DFT results

Compound, Space group, System, Theory, Remark, Result
LiBiSi2O6, No. 146, -, CHGNet 0.3.0 (machine-learned potential), without LO-TO splitting, highest zone-center phonon 835 cm-1
MgY2, No. 139, +0.75% isotropic strain within the (100) plane, MEAM (force field), -, volume 29.1 Å³/atom
Mg2Hg2S3Se, Cmm2, -, PBEsol, -, lowest optical phonon at the zone centre (negative if imaginary) 17.58 cm⁻¹
Pt4Co4Al, No. 139, -, r²SCAN, -, formation energy -0.30 eV/atom
Cd2Zn5S7, No. 160, -, MACE-MPA-0 (machine-learned potential), -, formation energy -0.74 eV/atom
NbW6Al, P4/mmm, +0.8% biaxial strain in the (001) plane, CHGNet 0.3.0 (machine-learned potential), -, "energy relative to the unstrained cell 0.875 meV/atom; mean in-plane stress, positive in tension 1.058 GPa"
CsAgCdS2, No. 13, -, LDA, doubtful: it includes the strain energy of another functional's geometry, formation energy -0.74 eV/atom
Hf2NbSnS8, No. 10, +2% uniaxial deformation along [001], r2SCAN+D3(BJ), -, volume 22.0 Å³/atom